## gaseous TaO2I, name: iododioxotantalum
PBE0-D3(BJ)//ωB97X-D3(BJ) results
remark: not checked against measurements
IE_v: 10.03 eV
adiabatic ionization energy: 9.74 eV
EA (adiabatic): 2.77 eV

## a-In–Ga–Zn–O with cation ratio In:Ga:Zn = 1:1:4, In atom (neighbours O at 2.07, 2.12, 2.13, 2.16 and 2.29 Å; nearest metal Zn at 3.11 Å; 5.38 Å from the defect) at an O vacancy holding one H (charge 0; as H on metal; the missing O was bonded to 2 Ga and 2 Zn; nearest metals Zn at 1.4 Å, Ga at 1.9 Å, Ga at 2.3 Å, Zn at 2.6 Å and Zn at 3.0 Å)
HSE06 on r2SCAN geometries results
remark: not checked against measurements; a learned potential made the glass; this method's Ga and In couplings were 30 to 70% too small in two measured radicals; the isotropic part lacks core polarization; this form is never the stable one in HSE06
isotropic hyperfine constant A_iso of ¹¹⁵In: -35.4 MHz
principal ¹¹⁵In hyperfine coupling constant of least magnitude: -34.1 MHz
principal value of A(¹¹⁵In) with the second-largest magnitude: -34.3 MHz
principal hyperfine parameter A_ii of ¹¹⁵In (largest in magnitude): -37.8 MHz

## sublimation 1/2 Ti2(C6H12O2)2(dmae)4(s) → TiC14H32N2O4(g) (C6H12O2 has SMILES CC(C)([O-])C(C)(C)[O-]), molecular crystal, space group P-1, 1 formula unit per primitive cell
rev-vdW-DF2 results
remark: this method missed its lab check on differences between like compounds; this functional's sublimation energies depend on the pseudopotentials
energy of sublimation in the static-lattice approximation: 117.8 kJ mol⁻¹
heat of sublimation at 298 K (approximated as static energy − 2RT): 112.8 kJ mol⁻¹

## gaseous dichlorobis(cyclopentadienyl)zirconium (ZrCp2Cl2), Zr atom (bonded to 2 Cl and 10 C), isolated molecule
RPBE ΔSCF on r2SCAN+rVV10 geometries results
remark: its lab check passed, but lacked some of these elements; its calibration, in a metal, may not carry over; less sure for a transition metal in a compound
Zr 3d5/2 BE (vs. E_vac, one-point calibration to experiment): 186.88 eV

## alpha-quartz silica [P3221], defect pair of silicon-site hafnium and interstitial hydrogen (Hf_Si–H_i), net spin 1 μB at charge 0 and 0 μB at charge -1, in a metastable form at charge 0
HSE06 hybrid DFT results
remark: one charge is never the lowest (negative U); one vibration describes it poorly; such values missed their lab check
Huang–Rhys factor in charge state 0, starting from the geometry of charge state -1: 66
ħΩ (charge 0, 0/-1 configuration coordinate): 28 meV
Huang–Rhys factor in charge state -1, starting from the geometry of charge state 0: 55
ħΩ (charge -1, 0/-1 configuration coordinate): 54 meV
PL band width W(0 K) for hole capture by the -1 state: 0.64 eV

## beta-silicon nitride, silicon vacancy (VSi), in its lowest form at each charge
HSE06 hybrid DFT results
remark: not checked against measurements
Ω_rel at q = 0: -1.5 Å³

## wurtzite Al0.67Sc0.33N with Ga on 16.7% of the cation sites, (0001) film at -3% biaxial strain, one quasi-random Al24Sc16Ga8N48 cell
r2SCAN+rVV10 results
remark: this method missed its lab check
optical dielectric constant normal to the c-axis: 5.13
ε_zz^∞ (z ∥ c): 5.33

## layered hexagonal GaN co-doped with 8.33 cat% Ca and 4.17 cat% Ta, held flat, stress-free, one quasi-random Ga42Ca4Ta2N48 cell
DFT-LDA results
remark: not checked against measurements
total energy relative to the wurtzite structure: 362.9 meV per formula unit

## the reaction CC(O)CHCO* → OCCHCO* + C* on Ru(10-11)
optB88-vdW//rev-vdW-DF2 results
remark: the same calculation in rev-vdW-DF2 missed its lab check
E_TS − E_IS, with the adsorbed reactant as initial state: 0.82 eV

## polar orthorhombic (Pca21) Hf0.5Zr0.5O2 with Lu on 12.5% of the cation sites and Ta on 12.5% of the cation sites, stress-free, one quasi-random Hf12Zr12Lu4Ta4O64 cell
r2SCAN+rVV10 results
remark: not checked against measurements
a-axis length: 5.250 angstrom
b-axis lattice constant: 5.042 angstrom
lattice parameter c: 5.069 angstrom

## amorphous Al2O3, reaction Al-O + H2 → Al-H + H-O of one molecule with one Al-O bond, at one 1.83 Å bond picked for a low transition state and for a low product, with the attacked Al bonded to 5 O, and the leaving O to 3 Al at angles of 118° and 148° to the bond
r2SCAN+rVV10 results
remark: a learned potential made the glass; other bonds change too; includes a lasting rearrangement of the glass
zero-point correction ΔE_ZPE for the intact molecule adjacent to the bond before reaction (vs. isolated molecule and pristine glass): 0.16 eV
ΔE_ZPE at the TS (vs. free gas + empty glass): 0.15 eV
ZPE-corrected minus uncorrected reaction energy (both measured from the free gas and the empty glass): 0.24 eV

## the gas-phase reaction GeF4(thf) → GeF4 + THF, thf: tetrahydrofuran
a collision-limit estimate on PBE0-D3(BJ) results
remark: not checked against measurements; at the collision or kT/h limit
log10 of the upper-bound first-order rate constant (s⁻¹) in the high-pressure limit at 300 °C: 13.1

## the gas-phase reaction Al(CH3)F2 → AlF + CH3F
CCSD(T)//PBE0-D3(BJ) results
remark: not checked against measurements
ΔH_298K of reaction: 337.7 kJ mol⁻¹

## polar Pca2_1 Hf0.5Zr0.5O2(001) slab between the (110) faces of two tungsten electrodes shorted together, 8 cation planes thick, ordered alloy, bcc W strained to fit the film, abrupt single-domain model, polarization counted from cubic fluorite, with Ti in place of all the outermost cations at its top interface, polarized toward the top interface, at the interface that the polarization points away from
r2SCAN+rVV10 results
remark: not checked against measurements
vertical distance between the outermost film cations and the electrode's surface plane: 2.81 angstrom
Δz_buckling (first electrode layer): 0.22 angstrom
areal charge density σ of the nearer electrode half from Bader analysis: 3.26 e/nm²
average Bader charge of the film's outermost O atoms: -1.25 e
maximum height of the film's O atoms above its outermost cation plane: 1.50 angstrom

## SiH3N(CH3)2/Mo(321)
rev-vdW-DF2 results
remark: some starts fell apart, so it may be short-lived
d_min(N–Mo), adsorbate N to surface Mo: 2.33 angstrom
d_min(Si–Mo), adsorbate Si to surface Mo: 2.48 angstrom
d_min(H–Mo), adsorbate H to surface Mo: 1.84 angstrom
d(C–N) in the adsorbate: 1.48 angstrom
d(N–Si) in the adsorbate: 1.90 angstrom
longest silicon-hydrogen bond length in the adsorbate: 1.77 angstrom

## gas-phase SiF2ClI fragmenting into SiF2Cl and atomic iodine
ωB97M-V//ωB97X-D3(BJ) results
remark: not checked against measurements
BDE(0 K): 3.29 eV

## B4 zinc oxide, defect pair of zinc-site aluminum and the zinc vacancy (AlZn–VZn), in its lowest form at each charge
DD-r2SCAN results
remark: not checked against measurements
Ω_rel for q = +1 with E_F at the valence-band maximum: 2.1 Å³
relaxation volume in charge state +1 with the Fermi level at the conduction band minimum: 4.6 Å³
gradient of formation energy against tensile biaxial strain, (001) plane, charge +1, p-type limit (E_F at VBM): -4 meV/%
strain sensitivity of the defect formation energy under [100] uniaxial tensile stress, signed minimum over orientations (q = +1, Fermi level at VBM): -9 meV/%
upper limit over orientations of the formation energy vs. tensile strain slope, uniaxial stress along [100], charge +1, Fermi energy at the valence band edge: 3 meV/%

## freestanding ZrO2 membrane with (110) faces and 8 cation layers, derived from the monoclinic P21/c polymorph, with 3 × (O replaced by NH) on each face per 39 Å² cell
HSE06 on r2SCAN+rVV10 geometries results
remark: not checked against measurements; sensitive to the arrangement of H; the k-mesh can miss a band edge
electron affinity from the bulk CBM, averaged over both surfaces: 0.80 eV

## hexagonal gallium nitride, gallium-site cadmium (CdGa), charge -1, no free-carrier scattering, averaged over directions
r2SCAN + T-matrix and Boltzmann transport results
remark: this method missed its lab check on dopants that give free carriers; the defect's scattering is probably a little low
defect concentration at which κ_latt(300 K) is 10% below its defect-free value: 5.9e+18 cm⁻³
defect concentration at which κ_latt(300 K) is 50% below its defect-free value: 1e+20 cm⁻³

## 4H-silicon carbide, defect pair of carbon-site boron and carbon-site oxygen (BC–OC), in its lowest form at each charge
HSE06 hybrid DFT results
remark: not checked against measurements
E_f(strained) − E_f(unstrained) for q = +1 at E_F = E_VBM, hydrostatic ΔV/V_0 = -1.5%: 80 meV
E_f(strained) − E_f(unstrained) for q = +1 at E_F = E_VBM, hydrostatic ΔV/V_0 = +1.5%: -83 meV
E_form(ε_biax = -2%) − E_form(ε_biax = 0), (001) plane, q = +1, E_F = E_V: 204 meV
E_form(ε_biax = +2%) − E_form(ε_biax = 0), (001) plane, q = +1, E_F = E_V: -96 meV
ΔE_form (-1% strain, uniaxial stress ∥ [100], q = +1, E_F at VBM, most stable orientation): 86 meV
ΔE_form (+1% strain, uniaxial stress ∥ [100], q = +1, E_F at VBM, most stable orientation): 2 meV

## polar orthorhombic Hf0.5Zr0.5O2 (space group 29) with a cation-site Ge fraction of 6.25%, stress-free, one quasi-random Hf15Zr15Ge2O64 cell, uniform polarization reversal with oxygen crossing the cation planes, through Pbcm
DFT-LDA results
remark: the same calculation in r2SCAN+rVV10 missed its lab check; real films switch at far lower fields
homogeneous-switching coercive field from the path's steepest slope, forward: 17.5 MV/cm
theoretical intrinsic coercivity from the steepest slope of the polarization-reversal path, backward: 17.7 MV/cm

## SiO2/Si3N4 interface, Si atom (bonded to 3 N at 1.80 to 2.12 Å; 3.4 Å from the defect's centre; 6.3 Å into the amorphous Si3N4 from the interface) at an N vacancy (charge -2; spin moment 1 μB; 4.6 Å into the amorphous Si3N4 from the interface) in a stack
PBEsol ΔSCF on HSE06 geometries results
remark: atoms' shifts narrowly missed their lab check; one small model of the interface; the mean of any spin-split line; atoms move off their sites; the frozen core made Si's shifts 12% too large in test molecules
Si 2p BE shift (reference: mean peak position inside the amorphous Si3N4, defect absent): -2.34 eV

## bare Cu(111) slab, surface Cu atom (bonded to 9 Cu, and to O of the adsorbate; level with the adsorbate-free surface's top heavy atom; one of 3 alike) beside intact adsorbed OH, coverage 1.14 per nm²
r2SCAN+rVV10 results
lower end of the Cu–Cu bond-length range: 2.46 angstrom
maximum Cu–Cu bond length: 2.68 angstrom
bond length between surface Cu and adsorbate O: 2.00 angstrom

## Sr_Hf–V_O pair at the 180° (010) DW in polar o-phase HfO2 (Pca2_1), with the tetragonal pattern kept and the polar layers in register, charge 0, defect at (0, 0, 0) and (0.25, -0.25, -0.25) of the non-polar parent's cell, 3-fold O site, one defect per 53 Å² of wall
r2SCAN+rVV10 results
remark: not checked against measurements; the defect's form is only metastable; the defect changes its form as the wall passes
defect energy offset between the two domains, magnitude: 0.428 eV

## dissociative attachment process e + PF4 → F⁻ + PF3 in the gas phase
CCSD(T)//ωB97X-D3(BJ) results
remark: not checked against measurements
0 K thermochemical limit for the reaction: -1.02 eV

## amorphous In-Ga mixed oxide with a molar In-to-Ga ratio of 3:1, O atom (bonded to 4 In; 2.47 Å from the defect) at interstitial H (charge +1; as a hydroxyl; nearest metals In at 2.7 Å, In at 2.8 Å, In at 2.8 Å, In at 3.0 Å and In at 3.0 Å)
HSE06 on r2SCAN geometries results
remark: such values missed their lab check; a learned potential made the glass; includes a lasting rearrangement of the glass
oxygen-17 quadrupolar coupling C_Q: 2.69 MHz

## gas-phase reaction ZnCl(OEt) → ZnHCl + MeCHO
transition-state theory on CCSD(T)//PBE0-D3(BJ) results
remark: not checked against measurements
log10 of the high-pressure-limit unimolecular rate constant k∞ in s⁻¹ at 200 °C: -2.9
log10 of the high-pressure-limit unimolecular rate constant k∞ in s⁻¹ at 300 °C: 0.0
log10 of the high-pressure-limit unimolecular rate constant k∞ in s⁻¹ at 400 °C: 1.9

## vacancy-compensated N-doped HfO2 in the antipolar Pbca phase (anion sites 3.12% N, O sites 1.56% vacant), stress-free, Hf32O61N2 cell
HSE06 on r2SCAN+rVV10 geometries results
remark: not checked against measurements
computed energy gap (counting any defect levels): 4.71 eV

## gas-phase reaction GaMe2(NSi2H6) → GaMe2 + NSi2H6, NSi2H6: disilylamido
CCSD(T)//PBE0-D3(BJ) results
remark: not checked against measurements
bond dissociation enthalpy at 298 K: 433.0 kJ mol⁻¹

## ScGe2 (scandium digermanide) [Cmcm], (100) top surface, current along [001], single crystal with fully diffuse surfaces
r2SCAN + a Boltzmann size-effect model results
remark: not checked against measurements; its bulk resistivity comes from a calculation that missed its lab check
line resistivity at 295 K (5 nm CD, aspect ratio 1): 31.2 uOhm cm
line resistivity at 295 K (10 nm CD, aspect ratio 1): 21.8 uOhm cm
line resistivity at 295 K (20 nm CD, aspect ratio 1): 17.3 uOhm cm

## reaction IrCp(CO)2* + O* → Ir(cyclo[CCHCHCHCH])(CO)2* + OH* on Ir(211)
optB88-vdW//rev-vdW-DF2 results
remark: the same calculation in rev-vdW-DF2 missed its lab check; a pose with a barely broken bond is lower
activation energy E_a (reference: reactants adsorbed separately): 2.23 eV

## scission of SiCH3* into CH3* and Si* on an Si-terminated TaSi2(10-12) surface
harmonic transition-state theory on r2SCAN+rVV10//rev-vdW-DF2 results
remark: the same calculation in rev-vdW-DF2 missed its lab check on barriers
log10(k_f/s⁻¹) at 200 °C: -5.9
log10(k_f/s⁻¹) at 300 °C: -2.6
log10(k_f/s⁻¹) at 400 °C: -0.4
log10(k_rev/s⁻¹) at 300 °C, per site at unit coverages: 0.1